First-principles data

| compound | case | method | remark | result |
|---|---|---|---|---|
| hydroxylated (101) surface of α-cristobalite SiO2, 4.9 OH nm⁻², all single silanols | reaction O-Sb(OEt)2* + H → O-Sb(OEt)* + EtOH (ligand's removal by a hydrogen atom; following O-H* + Sb(OEt)3 → O-Sb(OEt)2* + EtOH; the grafted Sb is bonded to one O of the surface), surface supercell of 1.63 nm² | transition-state theory on HSE06-D3(BJ)//r²SCAN+rVV10 | not checked against measurements; a lower path may exist | log10(rate/s⁻¹) per free site from the gas at 1 Torr, 100 °C -3.0; log10(rate/s⁻¹) per free site from the gas at 1 Torr, 200 °C -1.4; log10(rate/s⁻¹) per free site from the gas at 1 Torr, 300 °C -0.3; log10(rate/s⁻¹) per free site from the gas at 1 Torr, 400 °C 0.5 |
| mono-F-terminated Si(111), one F per top-layer Si | etch step ClF(g) → Cl (on the site's own Si) + F (on the site's own Si), with the surface's Si-Si (the named bond) and Si-F parted, and Si-F formed (the first reaction of ClF near the Si-Si back bond of (*Si)3SiF), cell area 1.15 nm² | transition-state theory on RPBE//r²SCAN+rVV10 | r2SCAN+rVV10 missed its lab check on barriers; another bond may react more easily | log10(rate/s⁻¹) per free site, from the gas at 1 Torr and 25 °C -11.3; log10(rate/s⁻¹) per free site, from the gas at 1 Torr and 250 °C -5.1; log10(rate/s⁻¹) per free site, from the gas at 1 Torr and 600 °C -1.6 |